Simulation summary

MgFe2Mo2O8Cl2 in C2/m by r2SCAN+U => electron mass parallel to the b-axis 1.6 m_0, electron effective mass m_e* along the a direction 2.6 m_0, conduction-band effective mass along c 35 m_0
Cs3TeO3F3 in R3 by DFT (r2SCAN) => ab-plane effective electron mass 0.73 m_0, conduction-band effective mass along c 0.70 m_0
K2ScUTe4 in P2/m by r2SCAN+rVV10 => electron mass parallel to the b-axis 0.28 m_0, effective electron mass at 23° to the a* axis 0.79 m_0, conduction-band effective mass at 23° from the c axis 1.5 m_0
CaN2F2 in C2/m by r2SCAN+rVV10 => electron mass parallel to the b-axis 1.5 m_0, electron effective mass m_e* at 7° from a 11 m_0, electron effective mass at 7° from the normal to the ab plane 32 m_0